Calculations on the reaction O-H* + HfCl4 → O-HfCl3* + HCl (first ligand exchange) on OH-terminated β-Ga₂O₃(010) with 5.8 terminal OH/nm² plus 5.8 bridging OH/nm² (surface cell area 1.37 nm²) with RPBE//r²SCAN+rVV10 (remark: not checked against measurements) yield an adsorption energy before reaction (negative if bound) of -0.87 eV, a reaction energy (from the separated reactants to the separated products) of 0.24 eV, a reaction energy (from the separated reactants to the separated products, at the best site found) of -0.49 eV, a reaction energy (from the separated reactants to the adsorbed products, before desorption) of 0.69 eV and a desorption energy of the gaseous product of -0.45 eV.

With RPBE//r²SCAN+rVV10, we obtain for the etch step (*Si)SiH2(OH) + HCl(g) → *SiH + SiH2Cl(OH)(g) (HCl breaking the last Si-Si back bond) on Si(111), with one H on each top Si atom (1.15 nm² cell) (remark: not checked against measurements) an adsorption energy before reaction (negative if bound) of -0.05 eV, a reaction energy (from the separated reactants to the separated products) of -0.98 eV, a reaction energy (from the separated reactants to the adsorbed products, before desorption) of -0.84 eV and a desorption energy of the gaseous product of -0.13 eV.

With rev-vdW-DF2//r²SCAN+rVV10, we obtain for the reaction H2S(g) → SH* + H* (dissociative adsorption) at two bonded surface atoms (bare Ge and bare Ge) on otherwise H-passivated Ge(110) surface (surface cell area 1.36 nm²) (remark: not checked against measurements) an adsorption energy before reaction (negative if bound) of -0.61 eV and a reaction energy (from the separated reactants to the product) of -1.45 eV.

Calculations on the reaction NH3(g) → NH2* + H* (dissociative adsorption; NH2 goes to the Ga atom and H to the N atom) at two bonded surface atoms (bare Ga and bare N) on clean GaN(11-20) (1.14 nm² cell) with rev-vdW-DF2//r²SCAN+rVV10 (remark: not checked against measurements) yield an adsorption energy before reaction (negative if bound) of -1.61 eV and a reaction energy (from the separated reactants to the product) of -1.21 eV.

With r²SCAN+rVV10, we obtain for the reaction O-AlCl2* + NH3 → O-AlCl(NH2)* + HCl (co-reactant's ligand exchange; following O-H* + AlCl3 → O-AlCl2* + HCl; the grafted Al is bonded to one O and one OH of the surface) on α-cristobalite SiO₂(101) with 4.9 single Si-OH groups per nm² (surface cell area 1.63 nm²) (remark: not checked against measurements) an adsorption energy before reaction (negative if bound) of -0.96 eV and a reaction energy (from the separated reactants to the separated products) of 0.74 eV.

With r²SCAN+rVV10, we obtain for the etch step *Ga + *AsH2 + HF(g) → *Ga-F + AsH3(g) (HF turning AsH2 into AsH3; once the site has reacted with 1 HF) on GaAs(110), with one OH on each top Ga and one H on each top As (surface unit cell of 1.35 nm²) (remark: not checked against measurements; the surface is metastable, as it has a lower form) an adsorption energy before reaction (negative if bound) of -0.94 eV.

With RPBE//r²SCAN+rVV10, we obtain for the etch step CH2F2(g) → CH2F (on 1 O and 1 Zn) + F (on 1 Zn) (CH2F2 breaking its C-F bond) on pristine wurtzite ZnO(10-10) (1.34 nm² supercell) (remark: not checked against measurements) an adsorption energy before reaction (negative if bound) of 0.03 eV and a reaction energy (from the separated reactants to the product) of -0.89 eV.

Calculations on the reaction AlCl3(g) → AlCl2* + Cl* (dissociative adsorption; AlCl2 goes to the Si atom and Cl to the C atom) at an atom of a step's edge and a top atom bonded to it (bare Si and bare C) on 4H-SiC(000-1) with single-bilayer steps and hydrogen passivation everywhere but the reaction site (surface cell area 2.62 nm²) with rev-vdW-DF2//r²SCAN+rVV10 (remark: not checked against measurements) yield an adsorption energy before reaction (negative if bound) of -3.12 eV and a reaction energy (from the separated reactants to the product) of -1.06 eV.

Calculations on the reaction SiH4(g) → SiH3* + H* (dissociative adsorption) at the two atoms of one dimer (bare Si and bare Si) on clean Si₀.₇₅Ge₀.₂₅(001)-(2×1) (surface cell area 2.41 nm²) with rev-vdW-DF2//r²SCAN+rVV10 (remark: not checked against measurements; one random arrangement of the alloy) yield an adsorption energy before reaction (negative if bound) of -0.36 eV and a reaction energy (from the separated reactants to the product) of -1.98 eV.

Calculations on the reaction SiH3CH3(g) → SiH2CH3* + H* (dissociative adsorption) at the two atoms of one dimer (bare Ge and bare Ge) on Si (001) (clean, 2x1, top 3 layers Ge) (surface cell area 2.36 nm²) with r²SCAN+rVV10 (remark: not checked against measurements) yield an adsorption energy before reaction (negative if bound) of -0.48 eV and a reaction energy (from the separated reactants to the product) of -1.61 eV.

With ωB97M-V//r²SCAN+rVV10, we obtain for the reaction N-AlMe2* + N2H4 → N-AlMe(NHNH2)* + CH4 (co-reactant's ligand exchange; following N-H* + AlMe3 → N-AlMe2* + CH4; the grafted Al is bonded to one N and one NH2 of the surface) on AlN(10-10), outermost Al atoms each bonded to one NH₂, outermost N atoms each bonded to one H (surface cell area 0.93 nm²) (remark: not checked against measurements) an adsorption energy before reaction (negative if bound) of -0.52 eV, a reaction energy (from the separated reactants to the separated products) of -0.49 eV, a reaction energy (from the separated reactants to the separated products, at the best site found) of -1.14 eV, a reaction energy (from the separated reactants to the adsorbed products, before desorption) of -0.67 eV and a desorption energy of the gaseous product of 0.17 eV.

Calculations on the etch step (*N)2(*NH)Si(SH) + H2O(g) → (*N)2(*NH)Si(OH) + H2S(g) (H2O replacing SH) on β-Si3N4(0001) with 6.0 NH2 and 6.0 NH per nm² (1.50 nm² cell) with HSE06-D3(BJ)//r²SCAN+rVV10 with a ωB97M-V cluster correction (remark: not checked against measurements) yield an adsorption energy before reaction (negative if bound) of -0.38 eV, a reaction energy (from the separated reactants to the separated products) of -0.61 eV, a reaction energy (from the separated reactants to the adsorbed products, before desorption) of -0.98 eV and a desorption energy of the gaseous product of 0.37 eV.

Calculations on the etch step *HfF4 + HCl(g) → *HfF4-Cl + H (on 1 O) (HCl splitting its H-Cl bond) on amorphous HfO2 with 6.7 F per nm² (at a site where one Hf atom starts bonded to O at 1.96, O at 2.03, O at 2.03, F at 2.16, F at 2.18, F at 2.25, F at 2.43 Å, 1.19 nm² cell) with r²SCAN+rVV10 (remark: not checked against measurements; one patch of a glass that a learned potential made; one site of one small amorphous model; the surface is metastable, as it has a lower form) yield an adsorption energy before reaction (negative if bound) of -0.71 eV.

Calculations on the reaction O-Hf(NMe2)3* + H2O → O-Hf(NMe2)2(OH)* + HNMe2 (co-reactant's ligand exchange; following O-H* + Hf(NMe2)4 → O-Hf(NMe2)3* + HNMe2; the grafted Hf is bonded to two O and one OH of the surface) on hydroxylated ZrO₂ (monoclinic) (001), 7.5 bridging OH/nm^2 (surface cell area 1.07 nm²) with r²SCAN+rVV10 (remark: not checked against measurements) yield an adsorption energy before reaction (negative if bound) of -0.98 eV, a reaction energy (from the separated reactants to the separated products) of -0.32 eV, a reaction energy (from the separated reactants to the separated products, at the best site found) of -0.96 eV, a reaction energy (from the separated reactants to the adsorbed products, before desorption) of -1.12 eV and a desorption energy of the gaseous product of 0.80 eV.

With r²SCAN+rVV10, we obtain for the reaction O-GaCl2* + H2O → O-GaCl(OH)* + HCl (co-reactant's ligand exchange; following O-H* + GaCl3 → O-GaCl2* + HCl; the grafted Ga is bonded to one O and one OH of the surface) on a-InGaZnO₄ slab with a surface OH concentration of 6.9 per nm² (1.16 nm² surface cell) (remark: not checked against measurements; one patch of a glass that a learned potential made) an adsorption energy before reaction (negative if bound) of -0.99 eV, a reaction energy (from the separated reactants to the separated products) of 0.74 eV, a reaction energy (from the separated reactants to the separated products, at the best site found) of 0.49 eV, a reaction energy (from the separated reactants to the adsorbed products, before desorption) of 0.20 eV and a desorption energy of the gaseous product of 0.54 eV.

Calculations on the ligand transfer F* + Hhfac → hfac* + HF, which hands hfac to a top Hf atom (originally bonded to 6 F) on amorphous HfOF₂ (a-HfOF₂) (surface unit cell of 1.39 nm²) with RPBE//r²SCAN+rVV10 (remark: not checked against measurements; one site of one small amorphous model) yield an adsorption energy before reaction (negative if bound) of -0.01 eV, a reaction energy (from the separated reactants to the separated products) of 0.78 eV, a reaction energy (from the separated reactants to the adsorbed products, before desorption) of 1.00 eV, a desorption energy of the gaseous product of -0.22 eV and a reaction energy (from the separated reactants to the separated products, in the surface's lowest form found) of 0.37 eV.

Calculations on the ligand transfer F* + Si(CH3)4 → CH3* + SiF(CH3)3, which hands CH3 to the added Hf atom (originally bonded to 6 F) on HfF₄(100) with one added HfF₄ unit (surface unit cell of 1.52 nm²) with r²SCAN+rVV10 (remark: not checked against measurements) yield an adsorption energy before reaction (negative if bound) of -0.46 eV, a reaction energy (from the separated reactants to the separated products) of 0.73 eV, a reaction energy (from the separated reactants to the adsorbed products, before desorption) of -0.29 eV and a desorption energy of the gaseous product of 1.02 eV.

With HSE06-D3(BJ)//r²SCAN+rVV10, we obtain for the reaction SiMe3Cl → SiMe3* + Cl* (dissociative adsorption) on adsorbate-free α-Al₂O₃(0001) surface (surface cell area 1.37 nm²) (remark: not checked against measurements) an adsorption energy before reaction (negative if bound) of -1.31 eV, a reaction energy (from the separated reactants to the product) of -2.03 eV and a reaction energy (from the separated reactants to the product, at the best site found) of -2.34 eV.